Simulation summary

ωB97M-V//PBE0-D3(BJ) run on gas-phase reaction AlH3(NEtMe2) → AlH3 + NEtMe2 (remark: this method missed its lab check) finished: bond dissociation enthalpy, ΔH_298 = 134.0 kJ/mol, reaction Gibbs free energy at 298 K and 1 bar = 88 kJ/mol, reaction Gibbs free energy at 500 K and 1 bar = 57 kJ/mol, reaction Gibbs free energy at 700 K and 1 bar = 26 kJ/mol
vdW-DF2 run on SF4 on a (2×2)-O overlayer at fcc hollows on Ir(111), θ_O = 1/4 ML, coverage 0.98 per nm², reacted: split into SOF2 (with O from the surface, on Ir) and 2 × F (on Ir), 2 S-F bonds opened (remark: not checked against measurements; other products may be lower) finished: reactive chemisorption energy, gas-phase reference (negative = exothermic) = -1.40 eV
r2SCAN-D4//ωB97X-D3(BJ) run on gas-phase dissociative electron attachment e⁻ + SbEtCl2 → SbCl2⁻ + C2H5 (remark: not checked against measurements; a ground state's spin is unsure) finished: thermochemical reaction threshold ΔE(0 K) = 0.43 eV
HSE06 run on an O vacancy near the interface of amorphous Al2O3 on amorphous In3GaZn2O8, 4.2 Å into the amorphous Al2O3 from interface 2, at a site bonded to 3 Al (remark: one site in one model; shallow levels aren't counted; a lower structure may be missing) finished: equilibrium charge state over the entire bandgap of amorphous In3GaZn2O8 = 2 e
r²SCAN run on beta-Ga2O3 (C2/m), Rh on Ga's site, on the 4i site with 6 O neighbours at a mean 2.00 Å finished: nearest-neighbor Rh-O distance (charge state +2) = 1.93 Å, off-center distance of the Rh dopant, charge state +2 = 0.04 Å, nearest-neighbor Rh-O distance (charge state +1) = 1.95 Å, off-center distance of the Rh dopant, charge state +1 = 0.06 Å, nearest-neighbor Rh-O distance (charge state 0) = 2.03 Å, off-center distance of the Rh dopant, charge state 0 = 0.09 Å
ωB97M-V/SMD//B3LYP-D4 run on intermediate in the aqueous cleavage of the Si-Si bond of SiF-Si across the dimer of a nine-atom cage cut from Si(100) and capped with H (a cluster model of silicon) by water, 3 further explicit waters, in pure water, direct path with no adduct; at this point: with the bond broken and a new group on the center finished: IAO-derived charge of the silicon center = 1.13 e, leaving-silicon IAO charge = -0.43 e, new-bond Si–O Wiberg index = 0.71
DD-PBE0 run on one Cl atom replacing one O atom in amorphous Ga-Zn oxide (Ga:Zn atomic ratio 1:5), on a fourfold-coordinated O site with Zn neighbors at 1.82, 2.05, 2.12 and 2.18 Å in the defect-free host (remark: a learned potential made the glass; not checked against measurements; one site in one model) finished: (+/-) defect level below the bottom of the conduction band = 0.17 eV
ωB97M-V//PBE0-D3(BJ) run on the gas-phase reaction Ge(OtBu)4 → Ge(OH)(OtBu)3 + Me2C=CH2 (remark: not checked against measurements) finished: ΔH^‡(298 K), single step = 229.6 kJ/mol, ΔG‡ (298 K, 1 bar), one step = 223 kJ/mol, ΔG‡ (500 K, 1 bar), one step = 218 kJ/mol, ΔG‡ (700 K, 1 bar), one step = 214 kJ/mol
optB88-vdW//rev-vdW-DF2 run on dissociation of adsorbed CH3CH2CH2 into adsorbed CH3CH2CH and H on Ni(111) (remark: the same calculation in rev-vdW-DF2 missed its lab check) finished: intrinsic activation energy of the surface step, from the adsorbed reactant = 0.44 eV
r2SCAN+rVV10 run on yttrium-doped wurtzite AlN (8.33% of cation sites) with dopants filling consecutive basal planes in turn, no external stress, supercell composition Al44Y4N48, one polar domain finished: clamped-ion e33 = -0.47 C/m2, internal-strain part of the piezoelectric stress constant e33 = 2.02 C/m2, clamped-ion elastic modulus C33 = 437 GPa
B2GP-PLYP-D3(BJ)//ωB97X-D3(BJ) run on gas-phase dissociative electron attachment e⁻ + Al(OMe) → Al + OCH3⁻ (remark: not checked against measurements) finished: thermochemical reaction threshold ΔE(0 K) = 3.55 eV
HSE06 on r2SCAN geometries run on amorphous In-Ga-Zn oxide (In:Ga:Zn = 1:2:1), Ga atom (bonded to 4 O; 3.35 Å from the defect) at an O vacancy (charge +2; the missing O was bonded to 3 In; nearest metals In at 2.3 Å, In at 2.5 Å, In at 2.7 Å, Ga at 3.3 Å and Ga at 3.9 Å) (remark: such values missed their lab check; a learned potential made the glass; the sign means little, as η is near 1) finished: ⁷¹Ga quadrupole coupling C_Q (eQV_zz/h) = 10.9 MHz
rev-vdW-DF2 run on SiF3N(CH3)2 adsorbed on Si-terminated CoSi2(111) (remark: this method missed its lab check on binding energies) finished: adsorption Gibbs free energy ΔG_ads(T, p) at T = 200 °C and p = 10 Pa, harmonic approximation = 0.80 eV, adsorption Gibbs free energy ΔG_ads(T, p) at T = 300 °C and p = 10 Pa, harmonic approximation = 1.06 eV, adsorption Gibbs free energy ΔG_ads(T, p) at T = 400 °C and p = 10 Pa, harmonic approximation = 1.32 eV
transition-state theory with Eckart tunneling on CCSD(T)//ωB97X-D3(BJ) run on TiBr4 + Si2H6 → Ti(SiH3)Br3 + SiH3Br (silylation, gas phase) (remark: not checked against measurements; its basis overbinds saddles with such heavy atoms, so the barrier is probably too low) finished: log₁₀[k_∞(100 °C)/(cm³ molec⁻¹ s⁻¹)] = -38.4, log₁₀[k_∞(200 °C)/(cm³ molec⁻¹ s⁻¹)] = -33.3, log₁₀[k_∞(300 °C)/(cm³ molec⁻¹ s⁻¹)] = -29.9, log₁₀[k_∞(400 °C)/(cm³ molec⁻¹ s⁻¹)] = -27.5
LDA run on wz-ZnO with a cation-site Mg concentration of 66.7%, single-domain (0001) epitaxial film, 0% biaxial strain, alloy modeled by one Mg32Zn16O48 SQS (remark: the same calculation in r2SCAN+rVV10 missed its lab check) finished: d33,f (clamped film, out-of-plane) = 10.23 pm/V
harmonic transition-state theory on RPBE//rev-vdW-DF2 run on formation of Mo(HCl)(NH)* from Mo(NH2)Cl* on the Mo/N-terminated (001) surface of β-Mo2N finished: decadic logarithm of the backward rate coefficient in s⁻¹ at 300 °C = 11.8
transition-state theory on PBEsol run on isolated Ru adatom at the B step of Ru(0001) (triangular microfacet) whose edge row has W in every third site (remark: the same calculation in r2SCAN+rVV10 missed its lab check on barriers; the added element's arrangement is assumed) finished: on-terrace surface-diffusion hopping rate per path at 25 °C = 0.87 s⁻¹, on-terrace surface-diffusion hopping rate per path at 100 °C = 300 s⁻¹, on-terrace surface-diffusion hopping rate per path at 250 °C = 240000 s⁻¹, on-terrace surface-diffusion hopping rate per path at 400 °C = 9.5e+06 s⁻¹
r2SCAN+rVV10 run on Ru_2 cluster on the clean AlN(10-10) surface, lowest-energy 2D structure, lying flat finished: minimum intra-cluster Ru-Ru bond length = 2.27 Å, shortest interatomic distance to N in the surface = 2.00 Å, net atomic charge summed over the cluster, Bader method = -0.44 e, net Hirshfeld spin moment of the cluster = 2.0 μB, cluster/support interaction energy with the isolated cluster kept at its adsorbed geometry (positive for attraction) = 5.23 eV
ωB97M-V//ωB97X-D3(BJ) run on gas-phase dissociative ionization e⁻ + AlMe2(NMe3) → AlMe2 + NMe3⁺ + 2 e⁻ (remark: not checked against measurements) finished: thermochemical reaction threshold ΔE(0 K) = 8.68 eV
optB88-vdW//r2SCAN+rVV10 run on amorphous Si3N4, surface groups: 4.3 NH2/nm² + 4.3 NH/nm², reaction N-H* + Ti(NMe2)4 → N-Ti(NMe2)3* + HNMe2 (Ti(NMe2)4 = tetrakis(dimethylamido)titanium) at a full inhibitor layer of acetic acid (bound by AcOH + NH2* → C2H3O2* + NH3; 4.3 per nm²), 1.16 nm² surface unit cell (remark: not checked against measurements; its edge-sharing tetrahedra may be unusually reactive; one patch of a glass that a learned potential made; the slab has a lower form) finished: ΔE‡ relative to the separated reactants = 0.45 eV, energy barrier with respect to the adsorbed state = 1.57 eV, shift of the transition-state energy by the inhibitor, inhibited less uninhibited surface, each at its best site = 1.04 eV, reaction energy from the separated reactants to the adsorbed products = 0.39 eV, ΔE_rxn (separated reactants → separated products) = 0.25 eV
optB88-vdW//rev-vdW-DF2 run on SiClI3 on Co/Si-terminated CoSi(100) (remark: the same calculation in rev-vdW-DF2 missed its lab check; an adsorbate has partly split) finished: ΔE_ads (negative for stable adsorption) = -2.93 eV, E_form using HCl, SiH4, HI and H2 gases as references = -5.76 eV
HSE06 on r2SCAN geometries run on amorphous indium gallium oxide with an atomic In:Ga ratio of 1:5, O atom (of those within 4 Å) whose 1s level changes most at interstitial H (charge -1) (remark: such values missed their lab check; a learned potential made the glass; some sites include a lasting rearrangement of the glass; most sites probably have a lower form) finished: 8-site mean of the magnitude of C_Q = eQV_zz/h for O-17 = 5.22 MHz, minimum absolute nuclear quadrupole coupling constant C_Q of oxygen-17 among 8 sites = 2.38 MHz, greatest magnitude of C_Q = e²qQ/h for ¹⁷O among 8 sites = 6.76 MHz, 1σ width of the distribution of oxygen-17 quadrupolar coupling (C_Q) magnitudes over 8 sites = 1.28 MHz, size of the quadrupole coupling C_Q of ¹⁷O (mean over the 4 sites where it's bonded to 3 Ga) = 5.76 MHz, absolute value of C_Q(¹⁷O), averaged over the 3 sites with 1 In + 2 Ga coordination = 5.43 MHz
RPBE//r2SCAN+rVV10 run on GaN(0001) having three Ga–OH and one Ga–H2O per four top-layer Ga atoms, with 5.7 Ga–OH per nm² then converted to Ga–Cl, surface unit cell of 1.05 nm² (remark: a rebuilt layer, which a real surface needn't reach; the polar slab has an unscreened field; the starting surface has a lower form) finished: modification-induced vacuum level shift, measured against the potential deep inside the slab = 0.85 eV
r2SCAN+rVV10 run on yttrium- and fluorine-doped TiO2 of the α-PbO2 type (1 Y in place of titanium and 1 F in place of oxygen in 16 formula units), lowest-energy configuration found, zero stress, space group P1 (remark: not checked against measurements; the α-PbO2-type cell's phonons weren't tested) finished: shortest crystallographic axis length = 4.585 Å, length of the second-longest cell vector = 4.930 Å, longest cell parameter = 5.514 Å, V_f.u. = 31.16 Å^3, maximum displacement from an ideal lattice site = 0.34 Å